DFT results

formula  space group  case  functional  result
CrCoAs  Pnma, No. 62  -  r²SCAN  compression modulus 129 GPa
Cr₂Mn₃Ga  P4/mmm, No. 123  -  r²SCAN  maximum ρλ over the transport axes 28.1 ×10⁻¹⁶ Ω m²; degree of transport spin polarisation 43 %
Pd₈PtAl₂  C2/m, No. 12  -  r²SCAN  Pd 4d contribution to N(EF) in states per eV per Pd atom 0.52; Pt 5d contribution to N(EF) in states per eV per Pt atom 1.13; Al 3p contribution to N(EF) in states per eV per Al atom 0.18
WMn₄Al₃  P4/mmm, No. 123  -  r²SCAN  total magnetic moment per atom 0.00 μ_B/atom
CsMnO4  Pnma  -  r2SCAN shifted to the HSE06 gap  E_onset (direct absorption, α = 1/μm) 3.54 eV; theoretical absorption threshold measured from the band-gap energy 0.03 eV; E_onset (direct absorption, α = 10/μm) 3.58 eV; direct absorption coefficient at 589 nm 0.00 per μm; ideal solar cell efficiency η (thickness L = 0.5 μm, direct absorption) 1.1 %
TiNi12Al3  P4/mmm  -  r²SCAN  D(EF) 0.58 per eV per atom
KTlPb₂Br₆  R3, No. 146  -  r2SCAN+rVV10  energy separation between the two highest valence bands 0.52 eV
copper thiophosphate  P4̄3m, No. 215  -  r²SCAN  number of electrons in occupied 3d states per Cu atom 9.7; centroid of the occupied Cu 3d PDOS (EF = 0) -2.42 eV; number of electrons in occupied 3p states per P atom 2.8; number of electrons in occupied 3p states per S atom 4.7; centroid of the occupied S 3p PDOS (EF = 0) -4.73 eV
Y₃IrS₂  I4/mmm, No. 139  -  r²SCAN  maximum ρλ over the transport axes 26.4 ×10⁻¹⁶ Ω m²
VPt₅P  P4/mmm, No. 123  -  r²SCAN  ωp 3.36 eV; RMS Fermi velocity 4.00 ×10⁵ m/s; product of resistivity and mean free path 21.1 ×10⁻¹⁶ Ω m²; smallest intraband plasma frequency 3.08 eV; maximum plasma frequency 3.50 eV; best-axis ρλ 18.7 ×10⁻¹⁶ Ω m²
MgZr5Co6  Immm  -  r²SCAN  D(EF) 0.38 per eV per atom
La₁₂Sn₅S₂₈  P1, No. 1  recoil-free γ-ray resonance absorption by tin-119  r2SCAN+rVV10  average isomer shift relative to CaSnO₃ or SnO₂ 1.28 mm/s
SrMgZn₂Ga  Imm2, No. 44  -  r²SCAN  mean atomic volume 21.9 A^3/atom
BiFePaO6  Cmm2  -  r2SCAN+U shifted to the HSE06 gap  RI (long-wavelength limit) 2.33; ion-clamped dielectric constant 5.42; refractive index at a wavelength of 589 nm 2.48; zero-frequency electronic birefringence Δn(0) 0.170; birefringence value (Δn) at λ = 589 nm 0.142; E_onset (direct absorption, α = 1/μm) 1.72 eV
Fr₆Be₈O₁₁  P1̄, No. 2  -  r²SCAN  ΔEf -2.29 eV/atom
ScPSe  P4/nmm, No. 129  -  r²SCAN  absorptive part of the interband relative permittivity at 3 eV 13; absorptive part of the interband relative permittivity at 5 eV 11